First-principles data

The reaction [C4H9S]* + Ru(tmm)(CO)3 → [C4H9S]Ru(tmm)(CO)2* + CO (Ru(tmm)(CO)3 = tricarbonyl(trimethylenemethane)ruthenium) at a full inhibitor layer of butanethiol (bound by BuSH → C4H9S* + ½ H2; 5.6 per nm²), less one molecule per cell, on clean TiN(100) (cell footprint 1.78 nm², gas pressure set to 10 Pa) was studied in transition-state theory on r²SCAN+rVV10 (remark: not checked against measurements; from a constrained structure, not a true saddle; the reference layer relaxed to a lower form; with estimated vibrations), where its log10 A (s⁻¹), reaction from the adsorbed state, 250 °C equals 11.3 and its decadic logarithm of the rate coefficient in s⁻¹ for reaction out of the adsorbed state at 250 °C equals -19.1.
Within transition-state theory on r²SCAN+rVV10, the reaction [C5H7O2]* + HfCl4 → Cl* + [C5H7O2]HfCl3* at a full inhibitor layer of acetylacetone (enol) (bound by Hacac + OH* → C5H7O2* + H2O; 2.8 per nm²), less one molecule per cell, on wurtzite CoO(0001) with 5.7 bridging OH per nm² (a model of native cobalt oxide) (cell footprint 1.40 nm², gas pressure set to 10 Pa) (remark: not checked against measurements; from a constrained structure, not a true saddle; the constraint may raise the top; the top lies beyond the product, and no barrier on the way was located; with estimated vibrations) is found to have a log10 A (s⁻¹), reaction from the adsorbed state, 250 °C of 13.1.
Within transition-state theory on r²SCAN+rVV10, the reaction Hf(OtBu)4 → Hf(OtBu)3* + OtBu* (Hf(OtBu)4 = tetrakis(tert-butoxo)hafnium) at a full inhibitor layer of acetylacetone (enol) (bound by Hacac → C5H7O2* + ½ H2; 2.7 per nm²) on bare copper(111) (cell footprint 1.48 nm², gas pressure set to 10 Pa) (remark: not checked against measurements; an unconfirmed saddle; the inhibitors move aside, over an unknown barrier; with estimated vibrations) is found to have a log10 A (s⁻¹), reaction from the adsorbed state, 250 °C of 12.7 and a decadic logarithm of the rate coefficient in s⁻¹ for reaction out of the adsorbed state at 250 °C of -4.4.
Within transition-state theory on r²SCAN+rVV10, the reaction Ru(tmm)(CO)3 → Ru(tmm)(CO)2* + CO (Ru(tmm)(CO)3 = tricarbonyl(trimethylenemethane)ruthenium) at a full inhibitor layer of butanethiol (bound by BuSH + OH* → C4H9S* + H2O; 3.1 per nm²), less one molecule per cell, on amorphous Ta2O5 surface with an OH density of 4.7 nm⁻² (cell footprint 1.27 nm², gas pressure set to 10 Pa) (remark: not checked against measurements; an unconfirmed saddle; one patch of a glass that a learned potential made; the slab has a lower form; with estimated vibrations) is found to have a log10 A (s⁻¹), reaction from the adsorbed state, 250 °C of 12.8 and a decadic logarithm of the rate coefficient in s⁻¹ for reaction out of the adsorbed state at 250 °C of -8.5.